Simulation summary

We ran LAK + Boltzmann transport with a constant mean free path on LuAu3 in Pmmn (r2SCAN structure, axes a < c < b) (remark: not checked against measurements) and found that its [ρ(B) − ρ(0)]/ρ(0) (orbital, B ⊥ J, mean of three axes, Bλ = 100 T nm) is 2.6 %, its [ρ(B) − ρ(0)]/ρ(0) (orbital, B ⊥ J, mean of three axes, Bλ = 1000 T nm) is 63 %, its orbital Δρ/ρ (B ∥ I, three-axis average, Bℓ = 100 T nm) is 1.1 % and its orbital Δρ/ρ (B ∥ I, three-axis average, Bℓ = 1000 T nm) is 17 %.
We ran rev-vdW-DF2 on an adlayer of atomic Si on Ni-terminated δ-Ni<sub>2</sub>Si(100) (axes b < a < c) (surface cell area 1.05 nm²) (remark: not checked against measurements) and found that its mean formation energy per adsorbate at 15.3 per nm², against SiH<sub>4</sub>(g) and H<sub>2</sub>(g) is -0.50 eV.
When polar Pca2₁ ZrO<sub>2</sub> containing Sr on 3.12% of cation sites together with compensating O-site vacancies on 1.56% of O sites ((111)-oriented film at -1% epitaxial strain, biaxial, one Zr<sub>31</sub>SrO<sub>63</sub> special quasirandom structure, uniform switching through the t-phase) is calculated with r2SCAN+rVV10 (remark: not checked against measurements), the ΔE<sub>sw</sub> (switching barrier) is 44.2 meV per formula unit, the energy difference between the reversed and initial states at fixed dopant positions is 31.5 meV per formula unit, the spontaneous polarisation along c, taken as half the switched charge is 50.3 μC cm⁻² and the P<sub>s</sub> along the film normal is 29.7 μC cm⁻².
We ran HSE06 ΔSCF on a Ge atom (bonded to 3 Si at 2.43 to 2.65 Å and 1 Ge at 2.46 Å; 2.0 Å from the defect's centre; 5.8 Å into the Si0.75Ge0.25 from the interface) at a Si vacancy (charge -1; spin moment 1 μB; 4.8 Å into the Si0.75Ge0.25 from the interface) in a stack of SiO<sub>2</sub> on the (001) surface of Si<sub>0.75</sub>Ge<sub>0.25</sub> constrained in plane to the silicon lattice (remark: atoms' shifts narrowly missed their lab check; one small model of the interface; the alloy is an ordered stand-in; the mean of any spin-split line; not converged with the cell's size) and found that its E<sub>B</sub>(Ge 2p, with defect) − E<sub>B</sub>(Ge 2p, same atom without defect) is -0.33 eV.
When the aqueous species CeF(OH)(H<sub>2</sub>O)<sub>6</sub>²⁺ (tetragonal antiprism in the singlet state) is calculated with B3LYP-D4/C-PCM with no outer waters, the O-H bond distance (most positive H) is 0.971 Å, the zero-point energy (ZPE) is 410.3 kJ/mol and the coordination number of Ce is 8.
When an In atom (bonded to 6 O; 3.53 Å from the defect) at an O vacancy holding two H (charge 0; as two H on metals; the missing O was bonded to 1 In and 3 Zn; nearest metals Zn at 1.9 Å, Zn at 2.1 Å, Zn at 2.3 Å, In at 2.6 Å and Zn at 3.1 Å) in amorphous In-Ga-Zn-O (In:Ga:Zn = 1:1:4) is calculated with DFT-r2SCAN (remark: not checked against measurements; a learned potential made the glass; with the core hole its sign may differ), the ΔE<sub>B</sub>(In 1s, initial state) with respect to the pristine-film In average is -0.42 eV and the change in the atom's initial-state In 1s binding energy on introducing the defect is 0.15 eV.
We ran DD-r2SCAN + one-dimensional multiphonon theory with HSE06 coupling on a vacant O site adjacent to a N-for-O substitution in GaInO<sub>4</sub>Zn in P2/m (cation-ordered cell, pair of O sites: 2 Ga + 2 Zn neighbours, average bond length 1.99 Å, and 2 Ga + 2 Zn neighbours, average bond length 1.99 Å, M = 1 μB at charge +2, M = 0 μB at charge +1, metastable structure in charge state +2) (remark: the pair isn't bound at some charges; other routes probably dominate; depends on where the coupling is taken; such values missed their lab check badly, and real capture can be far faster) and found that its electron capture cross-section σ<sub>n</sub> at 300 K via direct multiphonon emission, defect charge q = +2 before capture is 1.7e-23 cm².
We ran RPBE on rescaled r2SCAN geometries on a free-standing (010) slab, 1.84 nm thick, of NiSi in Pnma (11 layers of atoms, upper face decorated with ordered hydrogen adatoms at an areal density of 3.5 nm⁻²) (remark: not checked against measurements) and found that its energy of adsorption per hydrogen atom from 1/2 H<sub>2</sub>, negative when bound, neglecting zero-point vibrations is -0.37 eV.